Computed values

## BaAu2GaSi (P4/nmm, no. 129)
GGA-PBEsol results
DOS near EF (about ±0.4 eV): 0.497 states/eV per atom

## CsKZn2As2 (P-3m1, no. 164)
PET-MAD-S 1.6 (machine-learned potential) results
ΔEf: -0.6 eV per atom

## (11-20)-oriented BaYPt2P2 surface (P-3m1, no. 164), thickness t = 10.3 Å
HSE results
remark: doubtful: it includes the strain energy of another functional's geometry
surface energy per unit area: 1.2 J m⁻²

## (010)-oriented Ti2WCo3Ge3 surface (Amm2, no. 38), thickness t = 20.9 Å
HSEsol results
DOS near EF (about ±0.2 eV): 0.204 states/eV per atom
degree of spin polarisation around EF: 63.62 %
maximum site-projected spin moment: 1.798 μ_B

## LaPtPdIn (P63mc)
r²SCAN-L results
DOS near EF (about ±0.2 eV): 0.534 states/eV per atom

## (001)-oriented RuSbAs surface (P21/c, no. 14), thickness t = 11.4 Å
HSE results
remark: doubtful: it includes the strain energy of another functional's geometry
surface energy per unit area: 2.0 J m⁻²

## Ba4PbSn3O12 (Im-3m), Cr substituting for Sn, 1 in 6
GGA-PBEsol results
DOS near EF (about ±0.4 eV): 0.114 states/eV per atom
degree of spin polarisation around EF: 89.94 %
net spin magnetization integrated over the cell: 1.906 μ_B
maximum site-projected spin moment: 1.632 μ_B

## TaAl (P63/mmc), (11-20) surface, 8.7 Å film
r²SCAN results
mean nearest-neighbour (NN) spacing: 2.763 Å
slab thickness between the outermost nuclei: 6.983 Å
separation of the closest pair of atoms: 2.739 Å